| Formula | Symmetry | System | Method | Remark | Result |
|---|---|---|---|---|---|
| BaNiSe2 | R-3m | +2% biaxial strain in the (0001) plane, other dimensions held | SevenNet-l3i5 (machine-learned potential) | - | E_strain 8.231 meV atom⁻¹; ⟨σ_∥⟩ (tension positive) 2.556 GPa |
| SiO2 | Fddd | -0.5% biaxial strain in the (001) plane | PET-OMAD-S (machine-learned potential) | - | E_strain 0.272 meV atom⁻¹; ⟨σ_∥⟩ (tension positive) -0.630 GPa |
| carborundum (SiC) | P3m1 | +3% biaxial strain in the (10-10) plane, other dimensions held | EDIP (force field) | - | E_strain 32.00 meV atom⁻¹; ⟨σ_∥⟩ (tension positive) 15.88 GPa |
| Fe14CoNi | Cmmm | -0.5% biaxial strain in the (001) plane | MACE-MPA-0 (machine-learned potential) | - | E_strain 0.714 meV atom⁻¹; ⟨σ_∥⟩ (tension positive) -1.955 GPa |
| Mo2Pt3Pd | Pmm2 | +1% biaxial strain in the (001) plane | PET-MAD-S 1.6 (machine-learned potential) | - | E_strain 4.337 meV atom⁻¹; ⟨σ_∥⟩ (tension positive) 4.530 GPa |
| Sr2RuSnO6 | I4/m | -0.75% uniaxial strain along [110] | MACE-MPA-0 (machine-learned potential) | not the ground state | E_strain 0.401 meV atom⁻¹; σ (uniaxial, tension positive) -1.316 GPa |
| Cd2SiMoO7 | Cm | -3% uniaxial strain along [010], other dimensions held | PBEsol | doubtful | E_strain 4.665 meV atom⁻¹ |
| hafnium titanate (HfTiO4) | I-4m2 | +1% uniaxial strain along [001] | MACE-MPA-0 (machine-learned potential) | - | E_strain 0.548 meV atom⁻¹; σ (uniaxial, tension positive) 1.328 GPa |
| boron nitride (BN) | P-6m2 | -0.8% biaxial strain in the (0001) plane | GFN1-xTB (tight binding) | - | E_strain 4.068 meV atom⁻¹; ⟨σ_∥⟩ (tension positive) -8.976 GPa |
| Pb4SSeTe2 | Pmm2 | +0.8% biaxial strain in the (001) plane | PET-MAD-S 1.6 (machine-learned potential) | - | E_strain 0.935 meV atom⁻¹; ⟨σ_∥⟩ (tension positive) 0.590 GPa |
| MgHgS2 | R3m | -1.6% uniaxial strain along [11-20] | PET-MAD-S 1.6 (machine-learned potential) | - | E_strain 0.909 meV atom⁻¹; σ (uniaxial, tension positive) -0.726 GPa |
| Ca2CdGeO5 | Pmm2 | +1.5% shear strain between [100] and [001] | PBE | - | E_strain 0.094 meV atom⁻¹; shear stress σ_s 0.102 GPa |
| WMo3S6Se2 | Pmm2 | +3.6% shear strain between [100] and [001] | GFN1-xTB (tight binding) | doubtful: it relaxed to a cell whose proportions differ from the given one's by over 8% | E_strain 4.412 meV atom⁻¹; shear stress σ_s 2.177 GPa |
| LiLaSb2 | P4/nmm | -2.25% biaxial strain in the (001) plane | PET-MAD-S 1.6 (machine-learned potential) | - | E_strain 9.106 meV atom⁻¹; ⟨σ_∥⟩ (tension positive) -2.437 GPa |
| Na2CaNI | P4/mmm | -3% uniaxial strain along [100] | PBE0+D4 | doubtful: it includes the strain energy of another functional's geometry | E_strain -1.207 meV atom⁻¹ |
| HgZnSe2 | P3m1 | +2% biaxial strain in the (0001) plane, other dimensions held | PET-MAD-S 1.6 (machine-learned potential) | - | E_strain 7.171 meV atom⁻¹; ⟨σ_∥⟩ (tension positive) 2.114 GPa |